First-principles data

Task: estimate the PBEsol + non-self-consistent spin-orbit coupling on rescaled r2SCAN geometries result for a free-standing 0.69 nm thick (100) film of NbAs [I41md] (4 atomic layers, with 2.4 H atoms/nm² adsorbed in an ordered layer on the top face, 300 K, current along [001]) (remark: not checked against measurements; a slightly lower magnetic state may exist; for the clean film: a slightly lower magnetic state may exist).
Answer: fraction of the adsorbate-free film's ballistic conductance along the same lattice direction 1.19

Q: What does RPBE on rescaled r2SCAN geometries give for a self-supporting film (orientation (001), thickness 0.84 nm) of nickel monosilicide [Pnma] (atomic layers: 12, termination: Si on Ni (both surfaces), as-cut outer layer spacing: 0.59 Å, adsorbate: F (ordered, top surface), coverage: 5.9 atoms/nm², temperature: 300 K, current direction: [010]) (remark: not checked against measurements; for the clean film: a slightly lower magnetic state may exist)?
A: The fraction of the adsorbate-free film's ballistic conductance along the same lattice direction is 0.880.

Q: What does PBEsol on rescaled r2SCAN geometries give for a self-supporting film (orientation (100), thickness 0.72 nm) of nickel monoaluminide [Pm-3m] (5 atomic planes, Al termination on each side, ordered H adsorption on the top surface at 6.1 atoms nm⁻², [011] transport at 300 K) (remark: not checked against measurements; for the clean film: a slightly lower magnetic state may exist)?
A: The fraction of the adsorbate-free film's ballistic conductance along the same lattice direction is 0.666.

Q: What does RPBE on rescaled r2SCAN geometries give for a self-supporting film (orientation (111), thickness 1.76 nm) of metallic rhodium [Fm-3m] (slab of 8 atomic layers, ordered H adlayer (8 atoms/nm²) on the top surface, 300 K, transport along [1-21]) (remark: not checked against measurements; functionals differ widely on its moments; for the clean film: the relaxation wasn't fully converged)?
A: The fraction of the adsorbate-free film's ballistic conductance along the same lattice direction is 0.974.

Q: What does r²SCAN give for a self-supporting film (orientation (111), thickness 0.71 nm) of scandium trialuminide [Pm-3m] (slab of 3 atomic layers, ordered F adlayer (3.5 atoms/nm²) on the top surface, 300 K, transport along [10-1]) (remark: not checked against measurements; for the clean film: very sensitive to the Fermi level)?
A: The fraction of the adsorbate-free film's ballistic conductance along the same lattice direction is 0.833.

Task: estimate the RPBE on rescaled r2SCAN geometries result for a self-supporting film (orientation (100), thickness 0.66 nm) of cobalt monosilicide [P213] (12 at. layers, each face Co/Si-term. and cut 0.87 Å above next Co/Si layer, ordered H(ads) on top face, 5.2 at./nm², T = 300 K, I ∥ lower-conductance in-plane <100>) (remark: not checked against measurements; for the clean film: functionals differ widely on its moments; for the clean film: very sensitive to the Fermi level).
Answer: fraction of the adsorbate-free film's ballistic conductance along the same lattice direction 1.15